r2SCAN run on tetragonal CdAl2GeAs4(101) slab (No. 111) finished: surface energy = 0.69 J/m²
r2SCAN run on orthorhombic Ti3Re2AuHg(010) slab (No. 65) finished: surface energy = 1.06 J/m²
r2SCAN run on rhombohedral LuHf2Re6(01-12) slab (No. 166) finished: surface energy = 2.95 J/m²
PBEsol run on trigonal Ta2C(10-11) slab (No. 164) finished: surface energy = 3.23 J/m²